Calculated properties

Within GGA-PBEsol, monoclinic Ba2SnSiS6 (space group #5) (remark: doubtful: the cell and its end members may not have kept one structure) is found to have an enthalpy of mixing ΔH_mix from the C2/m end members BaSiS3 and BaSnS3 of 19.33 meV/atom.